Within r²SCAN, a Si dangling bond (backed by two Si and one O) with added O near the interface of HfO2 on Si(001) (0.5 Å into the silicon from its upper (001) interface with HfO2 (interface 1)) (remark: one site in one model; the site was built around H, so may be tight; a lower structure may be missing; the passivant also bonds to other atoms; not checked against measurements) is found to have a ΔE_rxn for passivation (ref. molecular O2, EF at Si midgap, neg. = exothermic) of -3.84 eV and a passivation reaction energy (negative if exothermic) from H2O, releasing H2 (Fermi level at mid-gap of Si) of -1.35 eV.